First-principles data

r2SCAN+SOC run on ScPd₁₄Zn (No. 123), neutral B interstitial (Bᵢ), 32 atoms/cell finished: DOS near EF (about ±0.4 eV) = 0.877 states/eV per atom
rev-vdW-DF2 run on TaSn2S3Se3 (P3m1), Br substituting for Se (site 1 of 3), 16.7% Br finished: DOS near EF (about ±0.4 eV) = 0.335 states/eV per atom
GAM run on Ag5Sn2 (P-1) finished: DOS near EF (about ±0.4 eV) = 0.303 states/eV per atom
mBEEF run on TiCo (No. 63) finished: DOS near EF (about ±0.4 eV) = 0.622 states/eV per atom
r2SCAN+SOC run on Ti₄O₅ (No. 87), substitutional Ag impurity at the Ti site (Ag_Ti), substituted fraction x = 1/16 finished: DOS near EF (about ±0.4 eV) = 0.344 states/eV per atom
DFT (PBEsol) run on Ti₃Mo₃PtAl (No. 146) finished: DOS near EF (about ±0.4 eV) = 0.952 states/eV per atom
mTASK run on Fe₃Co₅ (No. 166), neutral B interstitial (Bᵢ), 32 atoms/cell finished: DOS near EF (about ±0.4 eV) = 0.500 states/eV per atom, spin polarisation in the vicinity of the Fermi level = -52.63 %, total spin magnetic moment of the cell = 74.8 μ_B, largest single-site spin moment (m_max) = 3.153 μ_B
HSE12s run on YPd₂Al (No. 194), neutral antisite Y on the Pd sublattice (Y_Pd), 32 atoms/cell finished: DOS near EF (about ±0.4 eV) = 0.473 states/eV per atom
DFT (PBEsol) run on BaSr₄Zn (No. 123), substitutional In impurity at the Zn site (In_Zn), substituted fraction x = 1/4 finished: DOS near EF (about ±0.4 eV) = 1.226 states/eV per atom
vdW-DF-cx run on β-tungsten diphosphide finished: DOS near EF (about ±0.4 eV) = 0.184 states/eV per atom
DFT (PBEsol) run on Sc₃S₂ (No. 166) finished: DOS near EF (about ±0.4 eV) = 0.803 states/eV per atom
DFT (r2SCAN) run on Heusler TiCo₂Al (No. 225), substitutional vanadium impurity at the Co site, substituted fraction x = 1/16 (remark: doubtful) finished: DOS near EF (about ±0.4 eV) = 0.303 states/eV per atom, spin polarisation in the vicinity of the Fermi level = 72.12 %, total spin magnetic moment of the cell = 10 μ_B, largest single-site spin moment (m_max) = 1.960 μ_B